orthorhombic CuInTiSe$_2$S (Cmcm) was studied in HSE06, where its theoretical band gap equals 0.2 eV.
Within HSE06, trigonal Zn$_3$MnS$_4$ (P3m1) is found to have a theoretical band gap of 3.4 eV.